DFT results

We ran r2SCAN+rVV10 with HSE06 band edges on BeS(100) with a CaO(100) overlayer and found that its valence offset (film less substrate) is -1.55 eV and its conduction offset (film less substrate) is -0.316 eV.

When Fm-3m NaBr(100) on Pmmm KAuO2(010) is calculated with r2SCAN+rVV10 with HSE06 band edges, the valence offset (film less substrate) is -2.66 eV and the conduction offset (film less substrate) is -0.227 eV.